DFT results

r2SCAN predicts that ordered Ge0.2Sn0.8S0.4Te0.6 [I4/mmm] has an energy of formation of -0.19 eV/atom.

LDA gives Fe2Mn3Ni [P3m1] (remark: doubtful: it includes the strain energy of another functional's geometry) an energy of formation of 0.64 eV/atom.

BEEF-vdW gives Rb2ZnGeSe4 [P4/nbm] an energy of formation of -0.83 eV/atom.

LDA predicts that Au2BiP [I-42d] (remark: doubtful: it includes the strain energy of another functional's geometry) has an energy of formation of 0.09 eV/atom.

LDA gives Co3Ta [P6_3/mmc] (remark: doubtful: it includes the strain energy of another functional's geometry) an energy of formation of -0.32 eV/atom.

LDA predicts that Ca2GeS3 [C2/c] has an energy of formation of -1.66 eV/atom.

r2SCAN gives Cu2TiZn [P4/mmm] (remark: doubtful: it includes the strain energy of another functional's geometry) an energy of formation of -0.08 eV/atom.

MS1 predicts that La2ScSe9Y3 [P3m1] (remark: doubtful: it includes the strain energy of another functional's geometry) has an energy of formation of -1.88 eV/atom.

PBEsol predicts that I6InK2Sb [R3] has an energy of formation of -0.98 eV/atom.

PBEsol gives Ba3O4Zn [Amm2] an energy of formation of -2.19 eV/atom.

PET-MAD-S 1.6 (machine-learned potential) predicts that Y5TiZn6 [Immm] has an energy of formation of -0.32 eV/atom.

PET-OMAD-S (machine-learned potential) gives P2ScTa [P4/mmm] an energy of formation of -1.07 eV/atom.

r²SCAN+rVV10 gives VMnGaC [P63mc] (remark: doubtful) an energy of formation of -0.41 eV/atom.

r2SCAN gives Cu3Ga2Pt2 [R3m] an energy of formation of -0.13 eV/atom.

HSE06 predicts that Ag2Mg3Pt [P4/mmm] (remark: doubtful: it includes the strain energy of another functional's geometry) has an energy of formation of -0.48 eV/atom.

When Al2Ba3O6 (Pa-3) is measured, the formation enthalpy is -3.3189 eV/atom (298 K). AM05 gives Al2Ba3O6 [I4/mmm] (remark: doubtful: it includes the strain energy of another functional's geometry) an energy of formation of -2.70 eV/atom.

LAK predicts that Mg4Nb2Se9 [P6_3/m] (remark: doubtful: it includes the strain energy of another functional's geometry) has an energy of formation of -0.99 eV/atom.

In experiments on U3Si (I4/mcm), the formation enthalpy is -22 kcal/mol (298 K). PBEsol+SOC gives cubic triuranium silicide an energy of formation of -0.22 eV/atom.

rev-vdW-DF2 predicts that Ti5Ir [C2/m] (remark: doubtful: it includes the strain energy of another functional's geometry) has an energy of formation of -0.35 eV/atom.

SevenNet-l3i5 (machine-learned potential) gives LaAu2O4 [I41/a] an energy of formation of -1.37 eV/atom.

HSE06 predicts that Ag4In3O4S4Sb [I4mm] (remark: doubtful: it includes the strain energy of another functional's geometry) has an energy of formation of -0.58 eV/atom.

r2SCAN predicts that Ge3Ni5Pt3Si5 [Cm] has an energy of formation of -0.47 eV/atom.

rVV10 predicts that C12H14Cl2N2O8 [P-1] has an energy of formation of -0.15 eV/atom.

vdW-DF-cx gives MoInOF2 [P4/mmm] an energy of formation of -1.65 eV/atom.